Calculated properties

With DFT (PBEsol), we obtain for Cd substituting for Au (5-fold site) in ThAu2Al2 (Cmme) (1 in 12) a density of states within about 0.4 eV of the Fermi energy of 0.403 states/eV per atom. Calculations on the point defect P_S in SnPtSSe3 (P3m1, #156) (1 out of 4) with PBE+D3(BJ) yield a density of states within about 0.4 eV of the Fermi energy of 0.188 states/eV per atom. Calculations on a neutral Nb vacancy in NbSiC2 (P63mc) (32-atom cell) with TPSS yield a density of states within about 0.4 eV of the Fermi energy of 0.315 states/eV per atom. With DFT (r2SCAN), we obtain for FeB-type TiSi (Pnma) a density of states within about 0.4 eV of the Fermi energy of 0.337 states/eV per atom. Calculations on TiTa2NbAl12 (Pmmm, #47) with rSCAN yield a density of states within about 0.4 eV of the Fermi energy of 0.229 states/eV per atom. Calculations on the point defect Nb_Ti in ordered Hf0.5Ti0.5C (C2/m, #12) (12.5% Nb substitution) with DFT (PBEsol) yield a density of states within about 0.4 eV of the Fermi energy of 0.172 states/eV per atom. Calculations on Sr2CuO3 (Immm) with DFT (PBE) yield a density of states within about 0.4 eV of the Fermi energy of 0.132 states/eV per atom. With revTPSS, we obtain for TaW3CN3 (P4mm, #99) a density of states within about 0.4 eV of the Fermi energy of 0.387 states/eV per atom. With DFT (r2SCAN), we obtain for TaNbMo2Al12 (Pmmm, #47) (remark: doubtful: the cells may differ in a second way, such as a distortion that only some of them made, so their differences needn't come from the stated change) a density of states within about 0.4 eV of the Fermi energy of 0.372 states/eV per atom. With DFT (r2SCAN), we obtain for the point defect P_C (site 2 of 4) in NbSi2C3 (R3, #146) (1 out of 12) a density of states within about 0.4 eV of the Fermi energy of 0.282 states/eV per atom. Calculations on the point defect Ti_i (q = 0) in TiSb2 (I4/mcm, #140) (periodic cell with 24 atoms) with DFT (r2SCAN) yield a density of states within about 0.4 eV of the Fermi energy of 0.526 states/eV per atom. With DFT (PBE), we obtain for RuCoNi2Si8 (R-3m) a density of states within about 0.4 eV of the Fermi energy of 0.280 states/eV per atom.